Calculated properties

Cu (space group Fm-3m), H-O pair (interstitial H and interstitial O), 108-site supercell by r²SCAN (remark: not checked against measurements; only an order of magnitude, with no vibrational entropy) -> log10 of the equilibrium pairing constant (the pairs' concentration over the product of the lone atoms', all per host atom, in dilute solution at 100 °C) 1.9, log10 of the equilibrium pairing constant (the pairs' concentration over the product of the lone atoms', all per host atom, in dilute solution at 400 °C) 1.7